Calculated properties

Q: What does HSE06 ΔSCF on r2SCAN+rVV10 geometries give for a surface Hf atom (bonded to 6 O, and to N of the adsorbate; 1.9 Å below the adsorbate-free surface's top heavy atom) beside intact adsorbed NF3 on hydroxylated m-HfO₂(-111) slab with 2.3 singly coordinated and 2.3 bridge-bonded OH groups per nm² of surface (adsorbate coverage of 0.76 per nm²) (remark: its lab check passed, but had no case like this; its calibration, in a metal, may not carry over; at best metastable, as a reacted form is lower; less sure for a transition metal in a compound)?
A: The binding energy Eb of the hafnium 4f7/2 level with respect to the vacuum level of the surface without adsorbates (calibrated to one measured line) is 21.52 eV.